Calculated properties

vacancy of As in free-standing monolayer arsenene (buckled honeycomb) / HSE06 (remark: depends on the cell's size; not checked against measurements) / ΔH_f (neutral, Δμ_As = 0, bulk As reference): 2.17 eV / formation energy when neutral (with As from the monolayer itself): 2.15 eV
C_S in free-standing monolayer 1T-PtS2 / HSE06 (remark: a hybrid suits the metal reservoir poorly; a lower bound, as the guest's own compounds aren't counted; not checked against measurements) / zero-charge formation energy under platinum-rich conditions, with carbon from graphite: 3.23 eV / zero-charge formation energy under sulfur-rich conditions, with carbon from graphite: 3.95 eV
Nb on Mo's site beside a vacancy of Te in free-standing monolayer 2H-MoTe2 / HSE06 (remark: not checked against measurements) / formation energy when neutral (from bcc Nb, bcc Mo and solid Te): 1.86 eV
Os_Mo in free-standing monolayer 2H-MoS2 / r2SCAN+rVV10 (remark: not checked against measurements) / E_f(q = 0), μ_Os = μ(hcp Os), μ_Mo = μ(bcc Mo): 3.44 eV
Au on Pt's site beside a vacancy of Se in free-standing monolayer 1T-PtSe2 / rev-vdW-DF2 (remark: depends on the cell's size; a lower bound, as the guest's own compounds aren't counted; not checked against measurements) / neutral dopant formation energy in Pt-rich conditions with fcc Au as the dopant reference: 2.34 eV / neutral dopant formation energy in Se-rich conditions with fcc Au as the dopant reference: 1.90 eV
F_O point defect in suspended monolayer SnO / HSE06 (remark: a lower bound, as the guest's own compounds aren't counted; not checked against measurements) / energy of formation when neutral, tin-rich, taking fluorine from F2 gas: -2.07 eV / energy of formation when neutral, oxygen-rich, taking fluorine from F2 gas: 0.29 eV
Sb_Se in free-standing monolayer 2H-WSe2 / r2SCAN+rVV10 (remark: not checked against measurements) / neutral formation energy referenced to solid Sb and solid Se: 2.37 eV
complex of Fe_W and a nearby H adatom in unsupported monolayer 2H-WS2 / rev-vdW-DF2 (remark: a lower bound, as the guest's own compounds aren't counted; not checked against measurements) / charge-neutral defect formation energy for tungsten-rich growth, with iron from the body-centered cubic metal and hydrogen from H2 gas: 2.98 eV / charge-neutral defect formation energy for sulfur-rich growth, with iron from the body-centered cubic metal and hydrogen from H2 gas: 0.49 eV
Bi on Ga's site in free-standing monolayer GaS / r2SCAN+rVV10 (remark: not checked against measurements) / neutral formation energy referenced to solid Bi and solid Ga: 2.73 eV
2H-MoSe2 (monolayer, free-standing), defect: CO_Se / r2SCAN+rVV10 (remark: not checked against measurements) / formation energy when neutral (from graphite, O2 gas and solid Se): 0.84 eV
oxygen substituting for selenium in a free-standing black-phosphorus-like puckered GeSe monolayer / HSE06 (remark: a lower bound, as the guest's own compounds aren't counted; not checked against measurements) / energy of formation when neutral, germanium-rich, taking oxygen from O2 gas: -1.55 eV / energy of formation when neutral, selenium-rich, taking oxygen from O2 gas: -1.19 eV
Sn_S in free-standing monolayer 1T-SnS2 / r2SCAN+rVV10 (remark: not checked against measurements) / formation energy when neutral (from α-Sn and α-S): 2.12 eV / E^f(q = 0) at the Sn-rich limit: 1.43 eV / E^f(q = 0) at the S-rich limit: 3.50 eV
Ti_Hf in free-standing monolayer 1T-HfS2 / rev-vdW-DF2 (remark: not checked against measurements) / formation energy when neutral (from hcp Ti and hcp Hf): 0.92 eV
Au_Se point defect in suspended monolayer InSe / HSE06 (remark: not checked against measurements) / formation energy when neutral (from fcc Au and solid Se): 2.89 eV
F_Se in free-standing monolayer 1T-ZrSe2 / rev-vdW-DF2 (remark: depends on the cell's size; not checked against measurements) / formation energy of the neutral defect relative to gas-phase F2 and solid Se: -2.70 eV
substitutional Sn on the S site in a freestanding pentagonal PdS2 monolayer / r2SCAN+rVV10 (remark: depends on the cell's size; a lower bound, as the guest's own compounds aren't counted; not checked against measurements) / S-rich formation energy for charge state q = 0, with tin supplied from α-Sn: 1.20 eV / Pd-rich formation energy for charge state q = 0, with tin supplied from α-Sn: 0.88 eV
O adsorbed on free-standing single-layer 2H-WTe2 / r2SCAN+rVV10 (remark: the same atoms are lower as another defect; not checked against measurements) / E^f[D^0] with O2(g) as the reservoir: 0.07 eV
Cl on Sb's site in free-standing monolayer antimonene (buckled honeycomb) / rev-vdW-DF2 (remark: depends on the cell's size; the same atoms are lower as another defect; not checked against measurements) / formation energy of the neutral defect relative to gas-phase Cl2 and solid Sb: -0.37 eV / formation energy when neutral (with Sb from the monolayer itself and the rest from the elements): -0.17 eV
free-standing hexagonal BN monolayer with one N atom replaced by B / rev-vdW-DF2 (remark: depends on the cell's size; not checked against measurements) / formation energy when neutral (from α-B and N2 gas): 6.89 eV / E^f(q = 0) at the B-rich limit: 4.34 eV / E^f(q = 0) at the N-rich limit: 9.44 eV
F_S in free-standing monolayer 1T-ZrS2 / rev-vdW-DF2 (remark: depends on the cell's size; a lower bound, as the guest's own compounds aren't counted; not checked against measurements) / energy of formation when neutral, zirconium-rich, taking fluorine from F2 gas: -4.71 eV / energy of formation when neutral, sulfur-rich, taking fluorine from F2 gas: -2.36 eV
Si substituting for an inner N atom in freestanding single-layer MoSi2N4 / HSE06 (remark: the same atoms are lower as another defect; not checked against measurements) / formation energy when neutral (from diamond-structure Si and N2 gas): 6.67 eV
Ti on P's site in free-standing monolayer phosphorene / rev-vdW-DF2 (remark: not checked against measurements) / formation energy when neutral (from hcp Ti and black P): 0.11 eV / formation energy when neutral (with P from the monolayer itself and the rest from the elements): 0.21 eV
oxygen substituting for selenium in a free-standing black-phosphorus-like puckered SnSe monolayer / HSE06 (remark: not checked against measurements) / formation energy of the neutral defect relative to gas-phase O2 and solid Se: -0.99 eV